According to r2SCAN+rVV10, AgAlP2S6 [C2] has a calculated E_gap of 2.16 eV. According to DFT-HSE06, YBiSe₃ [R3m, rhombohedral] has an ε_inf of 9.25, a refr. index of 3.04, a Δn of 0.550, a R (below E_g) of 0.255 and an electronic polarizability α_e of 25.0 Å³ per formula unit.